Q: What does r²SCAN give for orthorhombic As2NiPd2V [Pmc21]?
A: The maximum sphere-projected spin moment is 1.76 Bohr magnetons and the stabilization energy of the best altermagnetic state over the best competing magnetic state is -42 meV per magnetic atom.